Calculated properties

tetragonal ScNb₂Zn (#123); r2SCAN meta-GGA; electronic DOS in a window of about ±0.2 eV centered on the Fermi energy: 1.083 states/eV per atom; direction-averaged Drude plasma frequency: 4.841 eV; ħω_p,ab: 5.300 eV; c-axis unscreened plasma energy: 3.761 eV; directionally averaged resistivity–mean free path product: 8.627 10⁻¹⁶ Ω m²; ρ_0λ within the basal plane: 7.260 10⁻¹⁶ Ω m²
orthorhombic Ti₂Ru₂C₃N (#65); GGA-PBEsol; electronic DOS in a window of about ±0.2 eV centered on the Fermi energy: 0.658 states/eV per atom
Hf2Si (I4/mcm); OFR2; electronic DOS in a window of about ±0.2 eV centered on the Fermi energy: 0.399 states/eV per atom
NiAs-type SnCu (P63/mmc), +4.5% shear strain between [0001] and [11-20]; HSE06 hybrid DFT; electronic DOS in a window of about ±0.2 eV centered on the Fermi energy: 0.272 states/eV per atom; ⟨v_F⟩: 13.11 10⁵ m/s; total energy per atom referenced to zero strain: 7.815 meV atom⁻¹; shear stress τ: 2.475 GPa
MgIrSb (F-43m); HISS; electronic DOS in a window of about ±0.2 eV centered on the Fermi energy: 0.452 states/eV per atom; ⟨v_F⟩: 9.114 10⁵ m/s
hexagonal PdInBi (#186); GGA-PBEsol; electronic DOS in a window of about ±0.2 eV centered on the Fermi energy: 0.491 states/eV per atom
trigonal Mo₂N (dimolybdenum nitride) (#162); DFT-LDA; electronic DOS in a window of about ±0.2 eV centered on the Fermi energy: 0.590 states/eV per atom
tetragonal Zr₂Nb₂Cu (#139); BLYP; electronic DOS in a window of about ±0.2 eV centered on the Fermi energy: 1.174 states/eV per atom
tetragonal AgSn (#129); HSE03+SOC; electronic DOS in a window of about ±0.2 eV centered on the Fermi energy: 0.343 states/eV per atom
tetragonal VHfCN (#129); AM05; electronic DOS in a window of about ±0.2 eV centered on the Fermi energy: 0.441 states/eV per atom
trigonal Sc₂CH₂ (#164), (0001) biaxial strain, ε = -0.5%; rMS-RPBEl; electronic DOS in a window of about ±0.2 eV centered on the Fermi energy: 0.114 states/eV per atom; total energy per atom referenced to zero strain: 0.576 meV atom⁻¹; mean biaxial stress (tension positive): -1.402 GPa
cubic V₆PtAl (#200); r²SCAN+SOC; electronic DOS in a window of about ±0.2 eV centered on the Fermi energy: 1.115 states/eV per atom